DFT results

formula, case, functional, remark, average Ti–ligand bond length [Å], shortest Ti–ligand distance [Å], effective co-ordination number of titanium, maximum Ti displacement from the ideal position [Å], average Li–ligand bond length [Å], shortest Li–ligand distance [Å]
rutile TiO2 with 3 Ti replaced by P and 1 by Li in a supercell of 16 formula units, "most stable arrangement identified, P1 cell fully relaxed at 0 GPa", r2SCAN+rVV10, not checked against measurements; the rutile cell can't hold a distortion that may lower it, 1.926, 1.769, 5.3, 0.29, 2.073, 1.978